Simulation summary

Calculations on KSrVO4 (potassium strontium orthovanadate) (Pnma) with r²SCAN yield a total magnetic moment per atom of 0.0 μ_B/atom.
Calculations on TiP (titanium(III) phosphide) (P63/mmc) with PBEsol yield a total magnetic moment per atom of 0.0 μ_B/atom.
Calculations on the (001) surface of NbWO5Br (P21) with r²SCAN yield an ionisation energy I at the semilocal level of 7.59 eV and an electron affinity E_ea calculated with a semilocal XC functional of 5.44 eV.
With r2SCAN+rVV10, we obtain for the (111) LuPdTe surface (F-43m) a surface formation energy of 0.5 J/m^2.
With r2SCAN+rVV10, we obtain for B19 VPt a max. atomic moment of 1.35 Bohr magnetons, a net magnetization of 0.00 T, an abs((N_↑ − N_↓)/(N_↑ + N_↓)) at E_F of 0.0 % and an energy of the lowest non-ferromagnetic order relative to the ferromagnetic state of -104 meV per magnetic atom.
Calculations on PbTiGeO6 (P312) with HSE06 yield a calculated band-gap energy of 2.6 eV.
With r2SCAN+rVV10, we obtain for CsLi4Pb2Cl13 (P1) a total magnetic moment per atom of 0.0 μ_B/atom.
With r2SCAN+rVV10, we obtain for the (0001) TlLuTe2 surface (P-3m1) (another termination) (remark: may be polar) a surface formation energy of 0.6 J/m^2.
With r2SCAN+U, scaled to measurement, we obtain for Mg2PN3 (Cmc21) a Mn²⁺ emission energy (r2SCAN+U) of 1.79 eV.
Calculations on LaAgO2 (R-3m) with BEEF-vdW yield a volume per atom of 20 Å3/atom.
With r²SCAN, we obtain for the (010) CaLaGe3 surface (Cmcm) a surface formation energy of 0.5 J/m^2.
Calculations on La2Ni8In2H (C2/m) (no spin) with r²SCAN yield an E_f of -0.3 eV/atom.
Calculations on tetragonal bismuth(III) oxyiodide with HSE06 yield a calculated direct gap E_g^dir of 2.60 eV. In the lab, BiOI (P4/nmm) shows a smallest direct gap of 1.94 eV (298 K, optical absorption).
With r2SCAN ΔSCF with a full core hole, we obtain for a surface with Br-Si-O-Si-H dimer units a right-atom Si 2p BE shift of 0.95 eV.
With HSE06, we obtain for O3-sodium cobalt oxide (R-3m) a calculated direct gap E_g^dir of 4.23 eV.
With r²SCAN, we obtain for AlTaN2 (P63/mmc) a shear modulus of elasticity of 252 GPa and a Young's modulus (Y) of 598 GPa.